rhombohedral ZnIn₃ (space group R3̄m) / r²SCAN / average QTAIM charge of Zn -0.10 e / average QTAIM charge of In 0.03 e
hexagonal perovskite RbNiCl₃ / r2SCAN+U / average QTAIM charge of Rb 0.89 e / average QTAIM charge of Ni 1.16 e / average QTAIM charge of Cl -0.69 e